We ran r²SCAN+rVV10 on InSe [Pbca] and found that its dn_avg/dP is 227.89 10⁻³ per GPa, its maximum stress-optic constant C is 198.71 per TPa, its largest longitudinal-mode acousto-optic figure of merit is 2079.3 10⁻¹⁵ s³/kg and its Brillouin figure (n⁷p²/ρv)_max is 11041.6 10⁻⁹ m² s/kg.
We ran r²SCAN+rVV10 on Na4SnGeBr2Cl6 [Cm] and found that its dn_avg/dP is 96.42 10⁻³ per GPa, its maximum stress-optic constant C is 157.99 per TPa, its largest longitudinal-mode acousto-optic figure of merit is 1334.96 10⁻¹⁵ s³/kg and its Brillouin figure (n⁷p²/ρv)_max is 11031 10⁻⁹ m² s/kg.